Compound, Symmetry, Case, Method, Result
Mo3Zn, "Pm-3n, cubic", "Al_Zn center, 1 out of 8", r2SCAN+SOC, average DOS within approximately ±0.4 eV of the Fermi level 0.619 states/eV per atom
europium diiodide, "Pnma, orthorhombic", "(001) face, thickness t = 8.2 Å", HSE06, magnetic moment per atom 2.33 μB/atom